Computed values

Compound & Space group & Theory & Electron effective mass [electron masses] \\
\hline
triclinic C$_{16}$H$_{16}$N$_2$O & No. 2 & r2SCAN+rVV10 & 9.60 \\
SrLaVO4 & I4mm & r2SCAN+U & 0.84 \\
monoclinic C$_{14}$H$_{12}$CdN$_8$S$_2$ & No. 15 & r2SCAN+rVV10 & 6.10 \\
K2PtS2 & Immm & r²SCAN & 0.70 \\
monoclinic FrCuCl$_3$ & No. 15 & r2SCAN+rVV10 & 7.80 \\
monoclinic C$_{10}$H$_{16}$ClCuN$_4$S$_2$ & No. 15 & r2SCAN+rVV10 & 2.50 \\
CaPb4Te5 & I4/mmm & r2SCAN+rVV10 & 0.23 \\
C11H18O4 & P21 & r2SCAN+rVV10 & 9.20 \\
trigonal Ga$_2$GeBr$_6$Cl$_2$ & No. 147 & r2SCAN+rVV10 & 0.54 \\
ScNbCo2Bi2 & Pmn21 & r²SCAN & 1.50 \\
monoclinic NaUBr$_6$ & No. 15 & r2SCAN+rVV10 & 38.00 \\
monoclinic BiSbO$_4$ & No. 14 & r²SCAN & 0.40 \\
orthorhombic EuInI$_3$ & No. 63 & r2SCAN+rVV10 & 0.51 \\
Ba2LaBiO6 & R-3 & r²SCAN & 0.57 \\
triclinic C$_{22}$H$_{30}$MnN$_{12}$O$_8$ & No. 2 & r2SCAN+rVV10 & 25.00 \\
tetragonal Ba$_2$CaCu$_2$ZnO$_6$ & No. 123 & r²SCAN & 0.90 \\
Sr2CaSnSe4 & P2/m & r2SCAN+rVV10 & 0.42 \\
AlHCl4 & C2/c & r2SCAN+rVV10 & 1.90 \\
Ga3AlO6 & R-3 & r²SCAN & 0.30 \\
orthorhombic KNa$_2$FeO$_3$ & No. 62 & r2SCAN+U & 0.79 \\
C8H12Cu2O8P2 & P21/c & r2SCAN+rVV10 & 31.00 \\
tetragonal Rb$_2$WI$_6$ & No. 87 & r2SCAN+U+rVV10 & 2.60 \\
tetragonal La$_2$Cd$_2$SbPO$_2$ & No. 99 & r²SCAN & 0.42 \\
monoclinic Sr$_8$Ge$_3$N$_4$ & No. 9 & r2SCAN+rVV10 & 0.18 \\
orthorhombic TlHBr & No. 71 & r2SCAN+rVV10 & 0.49 \\
Ba2Sn & Fm-3m & r²SCAN & 1.10 \\
AgBi5Nb4O18 & Cm & r²SCAN & 1.60 \\
CuAlW2O8 & P2/c & r²SCAN & 2.40 \\
hexagonal Rb$_3$Bi & - & r2SCAN+rVV10 & 0.11 \\
V4O3F9 & P1 & r2SCAN+U & 11.00 \\
monoclinic Rb$_2$CdZn$_2$Se$_4$ & No. 12 & r2SCAN+rVV10 & 0.21 \\
hexagonal La(CO$_3$)F & No. 189 & r²SCAN & 24.00 \\